Computed values

HgBeTe2(110) slab (I-42d, tetragonal) | r²SCAN+rVV10 | surface energy: 0.39 J/m²
Ti4SiC3 (P63/mmc) | r²SCAN | net magnetic moment: 0.00 μB per atom
MnSnF6 (R-3) | r²SCAN+U | largest atomic moment: 4.28 μB | magnetisation: 0.00 T | lead of parallel spins over the best other order: -3 meV per magnetic atom
Sc<sub>12</sub>Co<sub>6</sub>Al intermetallic (Im-3), temperature: 300 | r²SCAN (remark: without scattering by electrons or spins; metallic, and in good metals electrons carry most of the heat; the lattice part leaves out scattering by electrons, so may be too high) | lattice thermal conductivity in its best direction at 300 K by the Boltzmann equation in r2SCAN: 2.58 W/(m K) | mean lattice thermal conductivity with one isotope of each element at 300 K by the Boltzmann equation in r2SCAN: 2.58 W/(m K) | lattice thermal conductivity along a at 300 K by the Boltzmann equation in r2SCAN: 2.58 W/(m K) | lattice thermal conductivity along b at 300 K by the Boltzmann equation in r2SCAN: 2.58 W/(m K) | lattice thermal conductivity along c at 300 K by the Boltzmann equation in r2SCAN: 2.58 W/(m K)
Al<sub>2</sub>S<sub>2</sub>Te (Cc) | HSE | calculated band gap: 2.25 eV
lithium iron titanium oxide (Li<sub>2</sub>FeTi<sub>3</sub>O<sub>8</sub>) (R3m) | r²SCAN | largest atomic moment: 3.35 μB | magnetisation: 0.00 T | size of the spin polarisation at Fermi level: 0.00 % | lead of parallel spins over the best other order: -8 meV per magnetic atom
B2 calcium oxide | diffusion Monte Carlo on cohesion (with LDA's fixed nodes, against r²SCAN) | correction by diffusion Monte Carlo to the cohesive energy: -0.20 eV per atom
FeCo3Ga4 (Im-3m) | OFR2 | formation energy: -0.21 eV per atom
L12 Fe3Pt (Pm-3m), (111) surface | r²SCAN | surface energy: 2.09 J/m²
Cd<sub>2</sub>Mg<sub>2</sub>Se<sub>3</sub>Te (C2) | r²SCAN | net magnetic moment: 0.00 μB per atom
hafnium copper silicide (HfCuSi<sub>2</sub>) (P4/nmm) | r²SCAN | volume: 15.1 Å³ per atom
zircon-type holmium chromate | r²SCAN+U (remark: 4f levels left out) | calculated least direct gap: 0.62 eV
FeSbO4 (I41md) | r²SCAN, quasi-harmonic to first order | mean linear thermal expansion at 300 K by r2SCAN: 4.8 10⁻⁶/K | mean linear thermal expansion from 300 to 1000 K by r2SCAN: 6.3 10⁻⁶/K | mean Grüneisen parameter at 300 K by r2SCAN: 1.02 | thermal pressure coefficient at 300 K by r2SCAN: 2.84 MPa/K
Bi2InSe4I (C2/m) | AMSET (on r²SCAN's bands) | mobility of electrons in the cell: 54.1 cm²/(V s) | mobility of holes in the cell: 5.9 cm²/(V s)
popovite (As<sub>2</sub>Cu<sub>5</sub>O<sub>10</sub>) | r²SCAN+U | calculated band gap: 1.64 eV
K2NiF4-type Ca2GeO4 (I4/mmm) | r²SCAN | density: 4.42 g/cm³ | energy above competing phases: 99 meV/atom | cohesive energy: 5.48 eV/atom [measured: density = 4.42 g/cm³ (K2NiF4 type, 298 K, X-ray density, X-ray powder diffraction)]
scandium niobium oxide (ScNb<sub>2</sub>O<sub>6</sub>) (P4<sub>2</sub>/mnm) | r²SCAN | volume: 11.9 Å³ per atom
lithium manganese fluoride (Li<sub>2</sub>Mn<sub>3</sub>F<sub>8</sub>) (P-1) | r²SCAN+U | volume: 11.7 Å³ per atom
Sb2Si3O9 (P63/m) | r²SCAN+rVV10 | net magnetic moment: 0.00 μB per atom
hexagonal GaO<sub>3</sub>Y (P6<sub>3</sub>cm) | HSE | calculated least direct gap: 4.76 eV
zirconium telluride (Zr<sub>3</sub>Te<sub>4</sub>) (Cmmm), (201) slab | r²SCAN (remark: perhaps lowered by a distortion) | surface energy: 0.36 J/m²
BCa<sub>2</sub>FN<sub>2</sub> (Pnma) | r²SCAN | bulk modulus: 84 GPa
Fe<sub>5</sub>Ga intermetallic (C2/m) | r²SCAN | formation energy: -0.09 eV per atom
Sr2AuN (Cmcm, orthorhombic) | r²SCAN | density: 6.82 g/cm³ | energy above competing phases: 3 meV/atom | cohesive energy: 3.70 eV/atom | states at Fermi level: 0.08 per eV per atom